Task: estimate the MACE-MPA-0 (machine-learned potential) result for ZrTiO4 [R-3m].
Answer: elastic tensor component C44 166.7 GPa, ν_VRH 0.341, longitudinal wave velocity of the polycrystalline aggregate 8.050 km/s, polycrystalline shear wave velocity 3.955 km/s and Debye temperature derived from elastic moduli 605.2 K